Calculated properties

| crystal | case | theory | remark | result |
|---|---|---|---|---|
| wurtzite ZnO with Mg on 16.7% of the cation sites | stress-free, one quasi-random Zn40Mg8O48 cell | hybrid DFT (HSE06) | not checked against measurements | basal-plane static dielectric constant at fixed strain 7.56; ε∥(0) for E ∥ c at fixed strain 8.53 |
| monoclinic zirconium dioxide | carbon–nitrogen defect pair (C_O–N_O), charge +1, on the O site with 3 Zr at 2.05 to 2.16 Å, atom: N with 1 C at 1.28 Å and 3 Zr at 2.15 to 2.68 Å, part of the defect | r2SCAN ΔSCF | such values missed their lab check | ΔEB(N 1s) relative to N_O (q = -1) 2.47 eV; initial-state contribution to the N 1s core-level shift relative to substitutional N on the O site in charge state -1 2.27 eV; N 1s XPS shift due to final-state effects (referenced to nitrogen substituting for oxygen in the -1 charge state) 0.20 eV |
| wurtzite GaN co-doped with Ca (25% of cation sites) and Sn (25% of cation sites) | σ = 0, single SQS configuration, Ga24Ca12Sn12N48 | r2SCAN+rVV10 | the gap is narrow, which makes responses unsure | effective polar phonon frequency normal to the c axis 466 cm⁻¹; effective polar phonon frequency parallel to c 438 cm⁻¹ |
| Cl segregated to the coincidence interface between Cu(001) and TiN(001) | Γ = 1/0.83 atoms/nm², 13:9 interface supercell, twisted by 33.7°, TiN lattice strained 1.5% and 1.5% | DFT (r2SCAN) | not checked against measurements; an idealized interface, with no sites tried inside the TiN | segregation energy at the preferred site with respect to the substitutional position in bulk Cu (negative = exothermic) -1.84 eV |
| Y-doped monoclinic Hf0.5Zr0.5O2 (P21/c) with Y on 6.25% of cation sites and charge-compensating vacancies on 1.56% of O sites | σ = 0, single SQS configuration, Hf15Zr15Y2O63 | r2SCAN+rVV10 | - | direction-averaged clamped-strain static permittivity 18.1; smallest principal component of the clamped static dielectric tensor 15.4; intermediate principal low-frequency dielectric constant at constant strain, ionic plus electronic 18.7; greatest principal value of the static relative permittivity tensor at zero strain change 20.2 |
| pair of N-on-S defects facing each other across a suspended 2H-MoS2 monolayer | - | hybrid DFT (HSE06) | a charge is only barely stable; such values missed their lab check | ε(-/2-) − Ev 2.20 eV; Ec − ε(-/2-) 0.03 eV; Fermi-level position of the -1/-2 charge-state transition, with the vacuum level as zero -4.18 eV |
| gas-phase reaction Zr(NMe2)(OiPr)3 → Zr(NMe2)(OiPr)2 + OiPr | - | a collision-limit estimate on CCSD(T)//PBE0-D3(BJ) | not checked against measurements | log10 of the upper-bound first-order rate constant (s⁻¹) in the high-pressure limit at 200 °C -33.4; log10 of the upper-bound first-order rate constant (s⁻¹) in the high-pressure limit at 300 °C -24.0; log10 of the upper-bound first-order rate constant (s⁻¹) in the high-pressure limit at 400 °C -17.4 |
| Ge-H oxidation of GeH2(GeH3)-H (Ge cluster model) by CH3COOOH(aq) | 3 extra explicit waters, c(etchant) = 1 mol/L, oxidation in one step | LC-ωPBE-D3(BJ)/SMD//B3LYP-D4 | this method missed its lab check; the change with temperature is unreliable; B3LYP-D4 and ωB97M-V disagree, so the saddle may be misplaced; ωB97M-V's barriers for Ge and SiGe are far above those from measured etch rates | per-bond log10 TST rate (rate in s⁻¹) for 1 M etchant at T = 80 °C -10.5 |